Calculated properties

| Formula | Space group | Case | lab value | Theory | Calculated widest band gap in the vicinity of the Fermi level [eV] | Calculated electronic gap between occupied and empty levels [eV] |
|---|---|---|---|---|---|---|
| ordered Mg0.2Cd0.4Zn0.4O | I-4m2 | neutral Li_i defect, 50-atom cell | - | DFT-HSE06 | 1.861 | 0.000 |
| ZrBaO3 | Imma | - | ZrBaO3 (cubic perovskite, Pm-3m): band gap 5.3 eV | DFT (LDA) | 3.137 | 3.137 |
| SnPbMgSe3 | P3m1 | neutral V_Se defect (next to 3 Pb and 3 Sn), 54-atom cell | - | DD-RSH-CAM | 0.857 | 0.857 |
| SnCd2Si2O8 | C2/m | S_O defect (site 2 of 4), 1 in 16 | - | mBJ | 2.615 | 2.615 |